ordered Hf₀.₇₅Ti₀.₂₅O₂ (#2), hole transport | HSE06 with spin–orbit coupling | Seebeck coefficient at 900 K (doping 1e+18 per cm³): 790 μV/K | Seebeck coefficient at 900 K (doping 1e+19 per cm³): 591 μV/K | Seebeck coefficient at 900 K (doping 1e+20 per cm³): 393 μV/K | Seebeck coefficient at 900 K (doping 1e+21 per cm³): 196 μV/K
O₈PtS₂ (#12), hole transport | r2SCAN with spin–orbit coupling (remark: The holes are so heavy that they may hop rather than move in bands, which the calculation assumes) | Seebeck coefficient at 900 K (doping 1e+18 per cm³): 816 μV/K | Seebeck coefficient at 900 K (doping 1e+19 per cm³): 618 μV/K | Seebeck coefficient at 900 K (doping 1e+20 per cm³): 419 μV/K | Seebeck coefficient at 900 K (doping 1e+21 per cm³): 216 μV/K